Calculations on a neutral lanthanum antisite on the niobium site (site 1 of 2) in La1 Nb2 O8 Y1 in C2 (24-atom cell, from the pure elements) with GGA-PBEsol yield a formation energy of 4.21 eV.

Calculations on a neutral tin antisite on the germanium site (next to 4 Si) in Ge4 Si3 Sn1 in Pmm2 (32-atom cell, from the pure elements) with optB86b-vdW yield a formation energy of 0.29 eV.

With GGA-PBE, we obtain for a neutral Cd vacancy in spinel CdGa2O4 in Fd-3m (28-atom cell, from the pure elements) a formation energy of 5.09 eV.

Calculations on a neutral indium vacancy (12-fold site) in Au1 In4 in I4/mmm (25-atom cell, In-rich) with r²SCAN+SOC (remark: doubtful: it includes the strain energy of another functional's geometry) yield a formation energy of 0.10 eV.

With vdW-DF-cx, we obtain for a neutral silicon vacancy (site 1 of 2) in N8 Si5 Zr1 in I-4 (28-atom cell, from the pure elements) (remark: doubtful: it includes the strain energy of another functional's geometry) a formation energy of 7.25 eV.

With SevenNet-l3i5 (machine-learned potential), we obtain for a neutral oxygen vacancy in cubic perovskite BZO (35-atom cell, from the pure elements) a formation energy of 6.22 eV.

Calculations on a neutral magnesium antisite on the zinc site (site 1 of 2) in Mg1 O4 Zn3 in I-42m (32-atom cell, from the pure elements) with GGA-PBE yield a formation energy of -2.43 eV.

With LDA, we obtain for a neutral zirconium vacancy in Nb1 O4 Zr1 in P-4m2 (24-atom cell, from the pure elements) (remark: doubtful: it includes the strain energy of another functional's geometry) a formation energy of 5.46 eV.

With LDA, we obtain for a neutral tungsten vacancy in Mo2 Si6 W1 in C222 (36-atom cell, from the pure elements) (remark: doubtful: it includes the strain energy of another functional's geometry) a formation energy of 2.73 eV.

Calculations on a neutral O interstitial in Co3NiSi8 in I4/mmm (24-atom cell, from the pure elements) with GGA-PBE (remark: doubtful: it includes the strain energy of another functional's geometry) yield a formation energy of -0.09 eV.

Calculations on a neutral indium vacancy in Ag6 In1 Sn1 in P4/mmm (32-atom cell, from the pure elements) with GGA-PBE (remark: doubtful: it includes the strain energy of another functional's geometry) yield a formation energy of 0.60 eV.

With TPSS, we obtain for a neutral Cd vacancy (next to 1 Se and 3 Te) in Cd2SeTe in R3m (28-atom cell, from the pure elements) (remark: doubtful: it includes the strain energy of another functional's geometry) a formation energy of 2.24 eV.